First-principles data

Calculations on SiF4 (space group I-43m) with r2SCAN+rVV10 yield an elastic constant C11 of 14.3 GPa, an elastic constant C12 of 11.0 GPa and an elastic constant C44 of 11.8 GPa.
With DFT (r2SCAN), we obtain for Ti3Mo13 (space group Amm2) an elastic constant C11 of 430 GPa, an elastic constant C12 of 146 GPa, an elastic constant C13 of 144 GPa, an elastic constant C22 of 368 GPa, an elastic constant C23 of 199 GPa and an elastic constant C33 of 374 GPa.
With r2SCAN+rVV10, we obtain for C11H10N2O5S (space group P-1) a density-of-states mass of conduction electrons of 6.8 m0, a CB effective density of states at 300 K of 4.4e+20 cm⁻³, a gap to the next-higher conduction band of 0.03 eV, a mh* of 12 m0, a hole DOS effective mass of 9.9 m0 and a hole effective density of states (Nv) at 300 K of 7.8e+20 cm⁻³.
With r2SCAN+rVV10, we obtain for C8H16CuN4O2 (space group P-1) an E(VB) − E(VB−1) in the spin channel of the valence-band maximum of 0.78 eV.
With DFT (r2SCAN), we obtain for Sc4PdGa3 (space group Pmm2) an interband imaginary permittivity ε″ at 3 eV of 9.7 and an interband imaginary permittivity ε″ at 5 eV of 9.3.
With DFT (r2SCAN), we obtain for Ba5In2Al3Sn (space group P-6m2) a reflectance dip wavelength of 520 nm and a reflectance at the dip of 44 %.
Calculations on Ba2ZnTcO6 (space group Fm-3m) with hybrid DFT (HSE06) yield a maximum absolute site-projected moment within Tc spheres of 0.55 μB.
With DFT (r2SCAN), we obtain for YBiRuO6 (space group P-31c) a principal component of the electric field gradient at the ruthenium site of -0.33 ×10²¹ V/m², a quadrupole asymmetry parameter for ruthenium of 0.00, an absolute value of the nuclear quadrupole coupling constant of ruthenium of 3.70 MHz, a highest Ru NQR frequency of 1.11 MHz, a principal component of the electric field gradient at the oxygen site of 8.29 ×10²¹ V/m² and a quadrupole asymmetry parameter for oxygen of 0.55.
With DFT (r2SCAN), we obtain for PbTi2O6 (space group C2/m) an occupation n_2p per O atom of 4.9 and a centroid of the occupied O 2p PDOS (E_VBM = 0) of -2.02 eV.
Calculations on Pd7ZnP2 (space group I4/mmm) with DFT (r2SCAN) yield a compression modulus of 172 GPa.
With DFT (r2SCAN), we obtain for the Mössbauer hyperfine parameters of 99Ru in Y2Ru2Si2B (space group C2/m) an isomeric shift of ruthenium referred to Ru metal of -0.08 mm/s, a nuclear quadrupole coupling constant of ruthenium of 0.14 mm/s, a principal component of the electric field gradient at the ruthenium site of 1.79 ×10²¹ V/m² and a quadrupole asymmetry parameter for ruthenium of 0.69.
With hybrid DFT (HSE06), we obtain for BaMgAs2 (space group I4/mmm) a theoretical band gap of 0.00 eV.
With DFT (r2SCAN), we obtain for Ti5Cu2Ga5 (space group C2/m) a density of electronic states at εF of 0.52 per eV per atom.
With DFT (r2SCAN), we obtain for TiNbNi (space group Fddd) a resistivity–mean free path product along the worst axis of 20.9 ×10⁻¹⁶ Ω m² and a transport spin polarization Pt of -12 %.
With DFT (r2SCAN), we obtain for ordered Zr0.5Ti0.5AuGe2 (space group P4mm) a theoretical band gap with SOC of 0.00 eV.
Calculations on C7H8O (space group P21) with r2SCAN+rVV10 shifted to the HSE06 gap yield a photon energy hν at the 1 per micron onset of direct absorption of 5.33 eV, a theoretical E_onset − Eg of 0.45 eV, a photon energy hν at the 10 per micron onset of direct absorption of 5.35 eV, a linear absorption coefficient (direct transitions, 589 nm) of 0.00 per μm and a maximum theoretical PV efficiency for a 0.5-micrometer-thick absorber (direct absorption only) of 0.0 %.